DFT results

crystal & symmetry & method & result \\
\hline
rhombohedral Li8NpO6 & R-3 & r2SCAN & in-plane (ab) electron effective mass 27 m0 \\
monoclinic Rb2KUTe4 & P2/m & r²SCAN+rVV10 & conduction-band effective mass along b 1.2 m0; effective mass mn* for electrons 3° away from [101] 46 m0 \\
orthorhombic LiLaCd2O4 & Cmcm & r2SCAN & electron mass parallel to the c-axis 0.28 m0; electron effective mass me* along the a direction 0.30 m0; conduction-band effective mass along b 0.41 m0 \\
monoclinic RbK3Cu2P2 & Pm & r²SCAN+rVV10 & conduction-band effective mass along b 0.23 m0; effective mass mn* for electrons 8° away from [10−1] 0.73 m0; effective mass mn* for electrons 4° away from [101] 0.79 m0 \\
hexagonal La3CdAlS7 & P63 & r2SCAN & in-plane (ab) electron effective mass 1.0 m0; electron mass parallel to the c-axis 2.4 m0 \\
CdZnMnTe3 & Imm2 & r²SCAN+rVV10 & electron effective mass me* along the a direction 0.24 m0; conduction-band effective mass along b 0.28 m0; electron mass parallel to the c-axis 0.33 m0 \\
CsRbGd2S4 & P-6m2 & r²SCAN+rVV10 & in-plane (ab) electron effective mass 0.57 m0; electron mass parallel to the c-axis 0.70 m0 \\
hexagonal yttrium selenide fluoride (YSeF) & P63/mmc & r2SCAN & in-plane (ab) electron effective mass 0.55 m0; electron mass parallel to the c-axis 0.94 m0 \\
tetragonal IrTaO4 & I41md & r2SCAN & in-plane (ab) electron effective mass 3.0 m0; electron mass parallel to the c-axis 1.5 m0 \\
orthorhombic C3H2F3N & P212121 & r²SCAN+rVV10 & electron mass parallel to the c-axis 1.2 m0; conduction-band effective mass along b 13 m0; electron effective mass me* along the a direction 14 m0 \\
RbAgZrSe2S & P21/m & r²SCAN+rVV10 & conduction-band effective mass along b 0.36 m0; electron effective mass m* parallel to the reciprocal axis a* 1.3 m0; electron mass parallel to the c-axis 3.2 m0 \\
orthorhombic SrCaZr2O6 & Cmmm & r2SCAN & electron mass parallel to the c-axis 0.39 m0; conduction-band effective mass along b 0.69 m0; electron effective mass me* along the a direction 0.85 m0 \\
rhombohedral Cs5AuBi2 & R-3m & r²SCAN+rVV10 & in-plane (ab) electron effective mass 0.22 m0; electron mass parallel to the c-axis 0.20 m0 \\
orthorhombic KSr2NbO5 & Immm & r2SCAN & electron effective mass me* along the a direction 0.85 m0; electron mass parallel to the c-axis 2.2 m0; conduction-band effective mass along b 5.8 m0 \\
rhombohedral CaMn2HfO6 & R3 & r²SCAN+U & in-plane (ab) electron effective mass 2.2 m0; electron mass parallel to the c-axis 1.9 m0 \\
monoclinic C2H10Cl2N2 & P21/c & r²SCAN+rVV10 & me* at 7° from the (100) plane normal 0.58 m0; conduction-band effective mass along b 0.80 m0; me* (7° from [001]) 1.1 m0 \\